DFT results

Task: estimate the vdW-DF3-opt2 result for the silver bismuth chloride AgBiCl6 (space group C2, no. 5).
Answer: calculated density 3.78 g/cm3 and ΔE vs. competing phases 71 meV per atom

Task: estimate the r2SCAN+rVV10 result for HIMgO (space group Pnma, no. 62).
Answer: calculated density 4.00 g/cm3 and cohesive energy of the solid 3.76 eV per atom

Q: What does r2SCAN give for the (010) face of silver antimonide Ag11Sb (space group Cmcm, no. 63)?
A: The γ_surf is 0.81 J/m^2.

Task: estimate the PBE result for the (211) face of Au-Be compound AuBe (space group Pm-3m, no. 221).
Answer: γ_surf 1.01 J/m^2

Task: estimate the r2SCAN result for Ba2RhPt2 (space group Cmce) (remark: the magnetic order is undecided).
Answer: magnetic moment per atom 0.08 μB/atom

Task: estimate the the learned potential PET-MAD (on structures that it relaxed and DFT didn't) result for Ca2Pt3O8 (space group R-3m) (ion: Ca, by: vacancy).
Answer: calcium vacancy migration energy E_m (machine-learning interatomic potential) 1.49 eV and MLIP migration energy for three-dimensional vacancy-mediated Ca diffusion 1.49 eV

Q: What does the learned potential PET-MAD (on structures that it relaxed and DFT didn't) give for O9Si4Sr (space group P-6c2, no. 188) (ion: Cu, by: interstitial)?
A: The MLIP copper interstitial migration energy for three-dimensional diffusion is 4.25 eV.

Task: estimate the r2SCAN result for the praseodymium manganese silicide PrMnSi (space group P4/nmm, no. 129).
Answer: elongation ratio of the Wulff shape 1, flatness of the crystal's equilibrium form 1.64, relative area of the most exposed facet family in the Wulff construction 36 %, area-averaged γ of the equilibrium crystal shape (ECS) 1.08 J/m^2 and sphericity Ψ of the equilibrium particle shape 0.88

Task: estimate the r2SCAN result for the (210) face of La-Mg-Ni compound La2MgNi2 (space group P4/mbm, no. 127) (spin-restricted).
Answer: γ_surf 0.99 J/m^2

Q: What does our DFT code (PBEsol) give for Si: the Si(001) surface with 1 F added and 3 Si removed, structure fa6202?
A: The energy referenced to the starting point is -0.08 eV.

Q: What does HSE06 give for the rubidium copper iodide RbCu2I3 (space group Cmcm, no. 63)?
A: The calculated energy gap is 3.60 eV.

Task: estimate the optB86b-vdW result for Si2O3Cl2 (space group P321).
Answer: calculated density 1.81 g/cm3 and ΔE vs. competing phases 40 meV per atom

Q: What does PBE give for the (110) surface of PtIn2 (space group I4/mcm)?
A: The γ_surf is 0.62 J/m^2.

Q: What does r2SCAN give for BBiO3 (space group P2_1/c, no. 14)?
A: The calculated density is 6.78 g/cm3, the ΔE vs. competing phases is 0 meV per atom and the cohesive energy of the solid is 5.38 eV per atom.

Task: estimate the r2SCAN result for Al6O12Sr4Te (space group I-43m, no. 217).
Answer: E_form -3.23 eV per atom

Task: estimate the r2SCAN result for the Ba-Rh-Cu compound Ba2Rh3Cu (space group R-3m, no. 166).
Answer: calculated density 8.90 g/cm3, cohesive energy of the solid 4.19 eV per atom and total DOS at the Fermi energy 0.498 per eV per atom

Task: estimate the r2SCAN result for the titanium antimonide Ti5Sb3 (space group I4/mcm, no. 140).
Answer: E_form -0.52 eV per atom

Q: What does VASP (PBE) and PyCCE give for ClV⁺ in 3C-SiC with back Sn+Sn+Sn at (−2, −2, −2)% strain, 3.32% ¹³C and 0.5% ²⁹Si?
A: The ¹³C Fermi contact term at C1 is 53.3 MHz, the nuclear spin memories per defect is 0.404 and the T_2,Ramsey is 1.58 µs.

Q: What does our DFT code (PBE) give for the Ti electrode on InP(110) with a spacer of MgSe 3 planes thick?
A: The Schottky barrier to the conduction band is 0.540 eV, the log10 of the midgap density of states is 12.18 per eV and cm² and the interfacial work of separation is 1.00 J/m^2.

Task: estimate the r2SCAN result for the lithium beryllium aluminum nitride LiBe4AlN4 (space group P-3m1, no. 164).
Answer: calculated density 2.99 g/cm3, ΔE vs. competing phases 48 meV per atom and cohesive energy of the solid 5.14 eV per atom

Task: estimate the r2SCAN+rVV10 result for YCl (space group R-3m).
Answer: E_form -1.82 eV per atom

Task: estimate the r2SCAN result for the magnesium cobalt oxide Mg3Co2O6 (space group C2/m, no. 12).
Answer: shear modulus 129 GPa and Young's modulus (Y) 312 GPa

Task: estimate the HSE06 result for the actinium hafnium telluride Ac2HfTe5 (space group Pnma, no. 62).
Answer: calculated direct band gap 1.16 eV

Task: estimate the r2SCAN+rVV10 result for the (111) face of Li-Pt-In-Pb compound LiPtInPb (space group F-43m, no. 216).
Answer: γ_surf 0.54 J/m^2

Task: estimate the r2SCAN+rVV10 result for HgZnSeS (space group P3m1).
Answer: calculated density 6.54 g/cm3, ΔE vs. competing phases 89 meV per atom and cohesive energy of the solid 2.58 eV per atom

Q: What does r2SCAN give for the Y-Th-Ni compound YThNi4 (space group P4/nmm, no. 129)?
A: The E_form is -0.36 eV per atom.

Task: estimate the HSE06 with spin-orbit coupling result for the bismuth magnesium titanium oxide Bi2MgTiO6 (space group R3, no. 146).
Answer: calculated energy gap 3.66 eV

Task: estimate the r2SCAN+rVV10 result for CuHgIO6 (space group C2/m, no. 12).
Answer: calculated energy gap 0.73 eV

Task: estimate the r2SCAN+D4 result for AgAlSSe (space group I2_12_12_1, no. 24).
Answer: magnetic moment per atom 0.00 μB/atom

Q: What does r2SCAN give for the sodium calcium copper silicide NaCa2Cu2Si2 (space group Immm, no. 71)?
A: The E_form is -0.11 eV per atom.

Task: estimate the r2SCAN+rVV10 result for Sr2HfSiO6 (space group Fm-3m).
Answer: calculated density 6.90 g/cm3, ΔE vs. competing phases 52 meV per atom and cohesive energy of the solid 6.71 eV per atom

Task: estimate the PBE result for the (001) face of copper arsenide Cu2As (space group P4/nmm, no. 129).
Answer: E_vac − E_F 4.74 eV